First-principles data

With r2SCAN, we obtain for monoclinic CoCr2P3 [Pm] a K_0 of 126 GPa. With r2SCAN, we obtain for orthorhombic Na2CdPO4F [Pnma] a K_0 of 76 GPa. Calculations on YZrW4 [F-43m] with r2SCAN yield a K_0 of 197 GPa. With r2SCAN, we obtain for monoclinic Sn5Pd2La4 [C2/m] a K_0 of 68 GPa.